crystal & case & method & remark & result \\
\hline
Si2N2O on Si(001) & mean line of the regular N atoms inside the amorphous Si2N2O in a stack & PBEsol ΔSCF on HSE06 geometries & one small model of the interface & N 1s binding energy relative to the Si valence band maximum, calibrated to one experimental peak 397.77 eV \\
half-monolayer (2×1) phase of O in triply coordinated sites on Mo(110) & N atom (bonded to 5 Mo of the surface) of reacted NF3 (split into N (on Mo) and 3 × F (on Mo)), coverage 0.89 per nm² & PBEsol ΔSCF on r2SCAN+rVV10 geometries & its lab check passed, but had no case like this; other products may be lower & N 1s core-level binding energy relative to E$_{F}$ (calibrated against one experimental peak) 397.64 eV \\
bare RuAl(110) & N atom (in C6H18N3Si; bonded to 2 C and Si; N-C 1.42 to 1.46 Å, N-Si 1.81 Å) of reacted SiH(NMe2)3 (split into C6H18N3Si (on Ru) and H (on Ru)), coverage 1.00 per nm² & RPBE ΔSCF on r2SCAN+rVV10 geometries & its lab check passed, but had no case like this; other products may be lower & N 1s core-level binding energy relative to E$_{F}$ (calibrated against one experimental peak) 398.15 eV \\
clean Cu(111) & N atom (bonded to 3 C, and to Cu of the surface) of intact adsorbed NMe3, coverage 1.14 per nm² & RPBE ΔSCF on r2SCAN+rVV10 geometries & its lab check passed, but had no case like this & N 1s core-level binding energy relative to E$_{F}$ (calibrated against one experimental peak) 400.01 eV \\
bare Al(111) & N atom (bonded to 2 C and Hf, and to Al of the surface; one of 2 alike) of intact adsorbed Hf(NMe2)4, coverage 0.91 per nm² & r2SCAN ΔSCF on r2SCAN+rVV10 geometries & its lab check passed, but had no case like this & N 1s core-level binding energy relative to E$_{F}$ (calibrated against one experimental peak) 398.75 eV \\
bare β-Si3N4(0001) & N atom (bonded to 3 H, and to Si of the surface; donating 2 H bonds to N) of intact adsorbed NH3, coverage 0.67 per nm² & PBEsol ΔSCF on r2SCAN+rVV10 geometries & its lab check passed, but had no case like this; the surface is metastable, as it has a lower form & N 1s binding energy (referenced to the vacuum level of the adsorbate-free surface, calibrated to one measured line) 406.28 eV; N 1s chemical shift referenced to the substrate's own N 1s line 3.47 eV \\
ZnO(0001) (wurtzite, hydroxylated, 5.6 bridging OH/nm²) & N atom (bonded to 2 H and C, and to Zn of the surface; donating 2 H bonds to O) of intact adsorbed aniline, coverage 0.92 per nm² & r2SCAN ΔSCF on r2SCAN+rVV10 geometries & the slab has an unscreened polarization field; the slab's own field lowers the top's lines by roughly 0.2 eV against the substrate's; a bond of the surface opens & N 1s binding energy (referenced to the vacuum level of the adsorbate-free surface, calibrated to one measured line) 403.14 eV \\
(101) face of alpha-cristobalite (SiO$_{2}$) bearing 4.9 silicon-bonded CH$_{3}$ groups per square nanometer & N atom (in N2O; bonded to N and O) of reacted N2O (turned into CH3N2O (with CH3 from the slab, on Si)), coverage 0.61 per nm² & r2SCAN ΔSCF on r2SCAN+rVV10 geometries & its lab check passed, but had no case like this; other products may be lower; less sure, as electrons probably drifted into a level that the hole pulls down & N 1s binding energy (referenced to the vacuum level of the adsorbate-free surface, calibrated to one measured line) 407.08 eV \\
clean GaN(10$\bar{1}$0) & surface N atom (bonded to 3 Ga; level with the surface's top heavy atom; one of 6 alike) & HSE06 ΔSCF on r2SCAN+rVV10 geometries & its lab check passed, but had no case like this & E$_{B}$(N 1s) (E$_{vac}$ = 0, calibrated to one experimental line) 400.96 eV; N 1s chemical shift referenced to the substrate's own N 1s line -0.83 eV \\
hydroxyl-covered monoclinic HfO$_{2}$($\bar{1}$11) with OH densities of 2.3 nm⁻² (terminal) and 2.3 nm⁻² (bridging) & N atom (bonded to 2 H and C, and to Hf of the surface; donating an H bond to O) of intact adsorbed aniline, coverage 0.76 per nm² & PBEsol ΔSCF on r2SCAN+rVV10 geometries & its lab check passed, but had no case like this & N 1s binding energy (referenced to the vacuum level of the adsorbate-free surface, calibrated to one measured line) 404.79 eV \\
AlN(10$\bar{1}$0) with 1 ML of NH$_{2}$ on Al and 1 ML of H on N (1 ML = one per top-layer atom of that element) & surface N atom (bonded to 2 H and Al, and to Mo of the adsorbate; 0.1 Å above the adsorbate-free surface's top heavy atom) beside the adsorbed product of the step N-H* + MoO2Cl2 → N-MoO2Cl* + HCl, coverage 1.08 per nm² & HSE06 ΔSCF on r2SCAN+rVV10 geometries & its lab check passed, but had no case like this; the product may have lower forms & N 1s binding energy (referenced to the vacuum level of the adsorbate-free surface, calibrated to one measured line) 402.79 eV; N 1s chemical shift referenced to the substrate's own N 1s line 1.86 eV \\
gaseous bis(tert-butylimido)bis(dimethylamido)tungsten (W(NtBu)2(NMe2)2) & N atom (bonded to 2 C and W; one of 2 alike), isolated molecule & RPBE ΔSCF on r2SCAN+rVV10 geometries & its lab check passed, but lacked some of these elements & E$_{B}$(N 1s) (E$_{vac}$ = 0, calibrated to one experimental line) 403.26 eV; E$_{B}$(N 1s) − E$_{B}$(N 1s of N bonded to 3 H in gas-phase NH$_{3}$) -2.26 eV \\
hydroxylated hexagonal La2O3(0001), with 10.0 OH per nm² & N atom (in C4H12HfN2; bonded to 2 C and Hf; one of 2 alike) of the adsorbed product of the step O-H* + O-Hf(NMe2)3* → (O)2Hf(NMe2)2* + HNMe2 (earlier: Hf(NMe2)4 binds at O-H and loses NMe2 as HNMe2), coverage 0.83 per nm² & HSE06 ΔSCF on r2SCAN+rVV10 geometries & its lab check passed, but had no case like this; one of several forms of this termination; the surface is metastable, as it has a lower form; the product may have lower forms; a little less sure, as it converged slowly & N 1s binding energy (referenced to the vacuum level of the adsorbate-free surface, calibrated to one measured line) 401.01 eV \\
TiN(001)/amorphous HfO$_{2}$/TiN(001) with an excess of 5.2 O atoms nm⁻² & N atom (bonded to 6 Ti at 2.11 to 2.14 Å; 3.5 Å from the defect's centre; 4.3 Å into the electrode from the electrode's outer plane) at interstitial H (3.2 Å into the electrode from the electrode's outer plane) in a stack & LAK ΔSCF on r2SCAN geometries & atoms' shifts narrowly missed their lab check; one small model of the interface; the stack has a lower, rebuilt form & N 1s core-level binding energy referenced to E$_{F}$ and calibrated against one experimental peak 397.15 eV; E$_{B}$(N 1s) − mean E$_{B}$(N 1s, defect-free electrode interior) -0.09 eV \\
Ru(0001) surface with a monolayer of hydrogen adsorbed at fcc hollow sites & N atom (bonded to 2 H and N) of intact adsorbed N2H4, coverage 0.99 per nm² & RPBE ΔSCF on r2SCAN+rVV10 geometries & - & N 1s core-level binding energy relative to E$_{F}$ (calibrated against one experimental peak) 399.78 eV \\
(2×1)-reconstructed Ge(100) surface with each dimer atom capped by one H & N atom (in C9H24HfN3; bonded to 2 C and Hf; one of 3 alike) of the adsorbed product of the step Ge-H* + Hf(NEtMe)4 → Ge-Hf(NEtMe)3* + HNEtMe, coverage 0.78 per nm² & PBEsol ΔSCF on r2SCAN+rVV10 geometries & its lab check passed, but had no case like this; the product may have lower forms & N 1s binding energy (referenced to the vacuum level of the adsorbate-free surface, calibrated to one measured line) 402.77 eV \\
gaseous (3-aminopropyl)triethoxysilane (APTES) & N atom (bonded to 2 H and C), isolated molecule & PBEsol ΔSCF on r2SCAN+rVV10 geometries & - & E$_{B}$(N 1s) (E$_{vac}$ = 0, calibrated to one experimental line) 404.61 eV; E$_{B}$(N 1s) − E$_{B}$(N 1s of N bonded to 3 H in gas-phase NH$_{3}$) -0.91 eV \\
bare Rh(111) & N atom (in C6H18N3Si; bonded to 2 C and Si) of reacted SiH(NMe2)3 (split into C6H18N3Si (on Rh) and H (on Rh)), coverage 1.01 per nm² & PBEsol ΔSCF on r2SCAN+rVV10 geometries & its lab check passed, but had no case like this; other products may be lower; the hole is probably overscreened in this small cell & N 1s core-level binding energy relative to E$_{F}$ (calibrated against one experimental peak) 398.45 eV \\
amorphous InGaZnO4 with 6.9 OH per nm² & N atom (in C6H18HfN3; bonded to 2 C and Hf, and to Ga of the surface) of the adsorbed product of the step O-H* + Hf(NMe2)4 → O-Hf(NMe2)3* + HNMe2, coverage 0.86 per nm² & HSE06 ΔSCF on r2SCAN+rVV10 geometries & its lab check passed, but had no case like this; one small patch, and a learned potential made the glass; the surface is metastable, as it has a lower form; the product may have lower forms & N 1s binding energy (referenced to the vacuum level of the adsorbate-free surface, calibrated to one measured line) 403.51 eV \\
clean TiN(100) & surface N atom (bonded to 5 Ti, and to Co of the adsorbate; 0.1 Å below the adsorbate-free surface's top heavy atom) beside intact adsorbed CoCp(CO)2, coverage 0.86 per nm² & r2SCAN ΔSCF on r2SCAN+rVV10 geometries & its lab check passed, but had no case like this; partly dissociated, with a bond stretched by over 18% & N 1s core-level binding energy relative to E$_{F}$ (calibrated against one experimental peak) 397.33 eV; N 1s chemical shift referenced to the substrate's own N 1s line 0.11 eV; initial-state N 1s chemical shift referenced to the substrate signal 0.14 eV; relaxation contribution to the N 1s chemical shift with respect to the substrate peak -0.03 eV \\
Ir(111), with a quarter layer of O in fcc hollows (2×2) & N atom (bonded to 2 C and Hf; N-C 1.45 Å, N-Hf 2.09 Å) of intact adsorbed HfCp(NMe2)3, coverage 0.98 per nm² & r2SCAN ΔSCF on r2SCAN+rVV10 geometries & its lab check passed, but had no case like this; the hole is probably overscreened in this small cell; a charge-transfer final state, so the main line may lie higher & N 1s core-level binding energy relative to E$_{F}$ (calibrated against one experimental peak) 397.27 eV \\
monoclinic ZrO2(010) between TiN(001) electrodes with 5.5 more O per nm² & N atom (bonded to 1 N at 1.35 Å and 3 Ti at 2.01 to 2.06 Å; 2.7 Å from the defect's centre; in the electrode's outer plane) at interstitial O (2.4 Å into the electrode from the electrode's outer plane) in a stack & LAK ΔSCF on r2SCAN geometries & atoms' shifts narrowly missed their lab check; one small model of the interface; includes a wider rearrangement of the stack; atoms move off their sites & N 1s core-level binding energy referenced to E$_{F}$ and calibrated against one experimental peak 397.34 eV; E$_{B}$(N 1s) − mean E$_{B}$(N 1s, defect-free electrode interior) 0.22 eV \\
Si(100)-(2×1) with one NH$_{2}$ and one H coadsorbed on each dimer in a non-alternating arrangement along the row & surface N atom (bonded to H and Si, and to Hf of the adsorbate; level with the adsorbate-free surface's top heavy atom) beside the adsorbed product of the step N-H* + HfCl4 → N-HfCl3* + HCl, coverage 0.85 per nm² & HSE06 ΔSCF on r2SCAN+rVV10 geometries & its lab check passed, but had no case like this; the product may have lower forms & N 1s binding energy (referenced to the vacuum level of the adsorbate-free surface, calibrated to one measured line) 401.30 eV \\
gaseous tetrakis(ethylmethylamido)zirconium (Zr(NEtMe)4) & N atom (bonded to 2 C and Zr; one of 4 alike), isolated molecule & RPBE ΔSCF on r2SCAN+rVV10 geometries & its lab check passed, but lacked some of these elements & E$_{B}$(N 1s) (E$_{vac}$ = 0, calibrated to one experimental line) 402.59 eV; E$_{B}$(N 1s) − E$_{B}$(N 1s of N bonded to 3 H in gas-phase NH$_{3}$) -2.93 eV \\